Computed values

formula, case, functional, remark, result
clean AlN(10-10), "surface Al atom (bonded to 3 N and H; 0.1 Å below the adsorbate-free surface's top heavy atom) beside reacted SiHMe3 (split into C2H7Si (on Al and N) and CH3 (on Al)), adsorbate coverage of 1.08 per nm²", PBEsol ΔSCF on r²SCAN+rVV10 geometries, "its lab check passed, but had no case like this; other products may be lower", binding energy offset of the aluminum 2p3/2 photoemission peak from the substrate's own peak 0.37 eV
clean NiAl(110), "surface Al atom (bonded to 6 Ni and 3 Al, and to F of the adsorbate; 0.1 Å above the adsorbate-free surface's top heavy atom) beside reacted WF6 (split into F5W (on Al and Ni) and F (on Al)), adsorbate coverage of 1.08 per nm²", r²SCAN ΔSCF on r²SCAN+rVV10 geometries, "its lab check passed, but had no case like this; other products may be lower", "binding energy offset of the aluminum 2p3/2 photoemission peak from the substrate's own peak 0.51 eV; ΔBE_initial(Al 2p3/2) vs. substrate peak 0.50 eV; Al 2p3/2 XPS shift due to final-state effects, measured from the substrate's own peak 0.01 eV"
clean (0001) face of Al2O3 in the alpha phase, "surface Al atom (bonded to 3 O, and to I of the adsorbate; 0.6 Å above the adsorbate-free surface's top heavy atom; one of 2 alike) beside reacted SiH2I2 (split into SiH (on O), H (on Al) and 2 × I (on Al)), adsorbate coverage of 0.73 per nm²", PBEsol ΔSCF on r²SCAN+rVV10 geometries, "its lab check passed, but had no case like this; other products may be lower", binding energy offset of the aluminum 2p3/2 photoemission peak from the substrate's own peak -0.36 eV
clean RuAl(110), "surface Al atom (bonded to 6 Ru and 2 Al, and to O of the adsorbate; level with the adsorbate-free surface's top heavy atom; one of 2 alike) beside reacted H2O2 (split into 2 × OH (on Al and Ru)), adsorbate coverage of 1.00 per nm²", r²SCAN ΔSCF on r²SCAN+rVV10 geometries, "its lab check passed, but had no case like this; other products may be lower", "binding energy offset of the aluminum 2p3/2 photoemission peak from the substrate's own peak 0.69 eV; ΔBE_initial(Al 2p3/2) vs. substrate peak 0.67 eV; Al 2p3/2 XPS shift due to final-state effects, measured from the substrate's own peak 0.02 eV"